1. clean Ir(111) surface, Si atom (bonded to O and 3 C) of intact adsorbed SiMe3(OMe), adsorbate coverage of 0.98 per nm²: PBEsol ΔSCF on r²SCAN+rVV10 geometries (remark: not checked against measurements) core-level Si 2p3/2 binding-energy shift (relative to Si bonded to O and 3 C in gaseous SiMe3(OMe), after adding the adsorbate-free surface's work function) 0.02 eV